Calculated properties

compound; space group; case; theory; remark; electronic density of states near the Fermi level (within about 0.4 eV) [states/eV per atom]
MoTaS2Te2; No. 156; P_S center (next to 3 Mo), on 1 of 8 sublattice sites; rev-vdW-DF2; doubtful: the cells may differ in a second way, such as a distortion that only some of them made, so their differences needn't come from the stated change; 0.442
hafnium niobium carbide HfNbC2; No. 123; -; LDA; -; 0.286